According to HSE06@PBE, rhombohedral ordered Ga<sub>0.5</sub>Al<sub>0.5</sub>N (space group R3m, No. 160) (+3% equibiaxial strain in (11-20), other strain components zero) has a computed bandgap energy of 3.4 eV.

According to GW (G₀W₀@PBEsol), monoclinic Tl<sub>3</sub>AsSe<sub>2</sub>S (space group Cm, No. 8) (under 2 GPa pressure) has a computed bandgap energy of 0.5 eV.

According to PBE, cubic Ba<sub>2</sub>LuNbO<sub>6</sub> (space group Fm-3m, No. 225) has an incompressibility of 142 GPa.

According to EAM (force field), gamma-TiAl (-2% [100] uniaxial strain) has a V/N of 17 Å3/atom.

According to LDA, K4CdP2 (space group R-3m) (+2% uniaxial strain along [0001]) has an average transverse strain of -0.398 %.

At the PBEsol level, tetragonal CoNi (space group P4/nmm, No. 129) shows a net spin moment of 1.1 μB per atom. In experiments on CoNi (Fm-3m), the saturation moment per atom is 1.2 μB (extrapolated to 0 K and infinite field, magnetic induction).

According to PBE, monoclinic VTiNbO<sub>6</sub> (space group Cm, No. 8) (-1.5% equibiaxial strain in (001)) has a unit cell dimension a of 14.30 Å, a unit-cell parameter b of 2.976 Å, a c of 4.904 Å, a density of 4.583 g cm⁻³, a mean NN distance of 1.944 Å and a distance from oxygen to the closest atom in its first coordination shell of 1.867 Å.

At the HSE06 level, SnGeS2 (space group P4/mmm) shows a computed bandgap energy of 0.0 eV.

At the LDA level, CuAu-ordered GaAlAs2 (space group P-4m2) (+3% uniaxial strain along [100], other dimensions held) shows a computed bandgap energy of 0.7 eV.

According to PBEsol, orthorhombic HfTi<sub>2</sub>VO<sub>8</sub> (space group Cmmm, No. 65) has an E<sub>form</sub> of -3.1 eV per atom.

At the WC level, rutile GeO<sub>2</sub> (space group P4<sub>2</sub>/mnm, No. 136) (+1.6% [100] uniaxial strain) shows a lowest q = 0 optical phonon frequency ν<sub>opt</sub> (minus sign if imaginary) of 121.5 cm-1.

At the PBEsol level, tetragonal NaLaZr<sub>2</sub>O<sub>6</sub> (space group I-42m, No. 121) (-1% equibiaxial strain in (001)) shows a computed bandgap energy of 3.6 eV.

According to PBE, rhombohedral Ni<sub>3</sub>Ag<sub>3</sub>In<sub>2</sub> (space group R3m, No. 160) (under 20 GPa pressure) has an electronic density of states near the Fermi level (within about 0.2 eV) of 0.474 states/eV per atom.

At the PET-OMat-S+D3(BJ) (machine-learned potential) level, rhombohedral Sc<sub>5</sub>Ga<sub>2</sub>N<sub>7</sub> (space group R-3m, No. 166) (+1.5% equibiaxial strain in (0001), other strain components zero) shows a strain energy per atom of 7.739 meV per atom and an average in-plane stress (tensile positive) of 7.479 GPa.

According to PBEsol, orthorhombic ScPb<sub>2</sub>NbO<sub>6</sub> (space group Amm2, No. 38) (+1% equibiaxial strain in (001)) has a V/N of 14 Å3/atom.

At the PET-OMAD-S (machine-learned potential) level, Ta6CN2 (space group P312) shows a lowest q = 0 optical phonon frequency ν<sub>opt</sub> (minus sign if imaginary) of 104.5 cm-1.

At the PET-OMat-S (machine-learned potential) level, orthorhombic ZrNbMo<sub>2</sub>Si<sub>4</sub> (space group Pmmm, No. 47) (remark: without LO-TO splitting) shows a highest Γ-point phonon frequency of 402 cm-1.

At the r²SCAN level, rock-salt LiF (-1% [001] uniaxial strain) shows a computed smallest direct gap of 10.09 eV. Experimentally, unstrained LiF (Fm-3m) has a band gap of 13.6 eV (direct, at zone centre).

At the RPBE level, monoclinic MnZnS<sub>2</sub> (space group Cm, No. 8) (+1.5% equibiaxial strain in (010)) shows a maximum atom-resolved spin moment of 3.986 μ_B.

At the PBEsol level, tetragonal Ba<sub>2</sub>TiZrO<sub>6</sub> (space group P4/mmm, No. 123) (+2% [100] uniaxial strain) shows a strain energy per atom of 4.180 meV per atom and a σ<sub>uniaxial</sub> (tensile > 0) of 5.100 GPa.

According to PET-MAD-S 1.6+D3(BJ) (machine-learned potential), trigonal InGaAlN<sub>3</sub> (space group P3m1, No. 156) (-1.5% equibiaxial strain in (0001)) has a V/N of 12 Å3/atom.

At the PBE0 level, cubic BaFCl (space group F-43m, No. 216) (under 8 GPa pressure) shows a computed bandgap energy of 8.9 eV.

At the PBE level, SiO2 (space group P6222) (-3% biaxial strain in the (11-20) plane) (remark: doubtful) shows a strain energy per atom of 16.28 meV per atom.

At the HSE06 level, hexagonal MnSe (space group P6<sub>3</sub>/mmc, No. 194) (+1.5% equibiaxial strain in (10-10)) (remark: doubtful: the step to a band edge, which was taken from another method's bands, may not hold here) shows a computed bandgap energy of 1.4 eV. Experimentally, unstrained MnSe (NaCl type, Fm-3m) has a band gap of 2.5 eV.